Calculated properties

1. gaseous Rh(C5Me5)(cod)⁺, doublet, cation of: (1,5-cyclooctadiene)(pentamethylcyclopentadienyl)rhodium: ωB97X-D3(BJ) Hirshfeld charge on the Rh atom 0.39 e, Hirshfeld charge on the pentamethylcyclopentadienyl ligand 0.36 e, Hirshfeld charge on the 1,5-cyclooctadiene ligand 0.25 e, Hirshfeld spin population on the Rh atom 0.42, Hirshfeld spin population on the pentamethylcyclopentadienyl ligand 0.37, Hirshfeld spin population on the 1,5-cyclooctadiene ligand 0.21
2. gaseous RhBr(CO)⁻, doublet, anion of: bromo(carbonyl)rhodium: ωB97X-D3(BJ) Hirshfeld charge on the Rh atom -0.11 e, Hirshfeld charge on the Br atom -0.54 e, Hirshfeld charge on the carbonyl ligand -0.35 e, Hirshfeld spin population on the Rh atom 1.05, Hirshfeld spin population on the Br atom 0.01, Hirshfeld spin population on the carbonyl ligand -0.06
3. gaseous RhBr(CO)2, name: bromodicarbonylrhodium: ωB97X-D3(BJ) Hirshfeld charge on the Rh atom 0.27 e, Hirshfeld charge on the Br atom -0.29 e, least positive Hirshfeld charge on one carbonyl ligand -0.01 e, most positive Hirshfeld charge on one carbonyl ligand 0.02 e
4. gaseous RhHCl⁺, triplet, rearranged, cation of: chlorohydridorhodium: ωB97X-D3(BJ) Hirshfeld charge on the Rh atom 0.71 e, Hirshfeld charge on the H atom 0.19 e, Hirshfeld charge on the Cl atom 0.10 e, Hirshfeld spin population on the Rh atom 1.96, Hirshfeld spin population on the H atom 0.00, Hirshfeld spin population on the Cl atom 0.04
5. gaseous RhBr3⁺, quartet, cation of: rhodium tribromide: ωB97X-D3(BJ) (remark: a ground state's spin is unsure; the ion may have a lower form) Hirshfeld charge on the Rh atom 0.50 e, least positive Hirshfeld charge on one Br atom 0.14 e, most positive Hirshfeld charge on one Br atom 0.22 e, Hirshfeld spin population on the Rh atom 1.57, lowest Hirshfeld spin population on one Br atom 0.47, highest Hirshfeld spin population on one Br atom 0.49
6. gaseous Rh(hfac)(cod)⁻, doublet, anion of: (1,5-cyclooctadiene)(hexafluoroacetylacetonato)rhodium: ωB97X-D3(BJ) Hirshfeld charge on the Rh atom 0.45 e, Hirshfeld charge on the hexafluoroacetylacetonato ligand -1.1 e, Hirshfeld charge on the 1,5-cyclooctadiene ligand -0.34 e, Hirshfeld spin population on the Rh atom 0.01, Hirshfeld spin population on the hexafluoroacetylacetonato ligand 0.98, Hirshfeld spin population on the 1,5-cyclooctadiene ligand 0.01
7. gaseous Rh(O)H⁻, doublet, anion of: hydridooxorhodium: ωB97X-D3(BJ) (remark: a ground state's spin is unsure) Hirshfeld charge on the Rh atom -0.27 e, Hirshfeld charge on the O atom -0.52 e, Hirshfeld charge on the H atom -0.21 e, Hirshfeld spin population on the Rh atom 0.68, Hirshfeld spin population on the O atom 0.32, Hirshfeld spin population on the H atom 0.00
8. gaseous Rh(CO)(N2), name: carbonyl(dinitrogen)rhodium: ωB97X-D3(BJ) Hirshfeld charge on the Rh atom 0.04 e, Hirshfeld charge on the carbonyl ligand -0.09 e, Hirshfeld charge on the dinitrogen ligand 0.05 e, Hirshfeld spin population on the Rh atom 1.03, Hirshfeld spin population on the carbonyl ligand -0.02, Hirshfeld spin population on the dinitrogen ligand 0.00
9. gaseous Rh(CO)4, name: tetracarbonylrhodium: ωB97X-D3(BJ) Hirshfeld charge on the Rh atom 0.17 e, Hirshfeld charge on each carbonyl ligand -0.04 e, Hirshfeld spin population on the Rh atom 0.42, Hirshfeld spin population on each carbonyl ligand 0.15
10. gaseous RhF(NH2)⁺, triplet, cation of: amidofluororhodium: ωB97X-D3(BJ) (remark: a ground state's spin is unsure) Hirshfeld charge on the Rh atom 0.94 e, Hirshfeld charge on the F atom -0.21 e, Hirshfeld charge on the amido ligand 0.27 e, Hirshfeld spin population on the Rh atom 1.38, Hirshfeld spin population on the F atom 0.08, Hirshfeld spin population on the amido ligand 0.54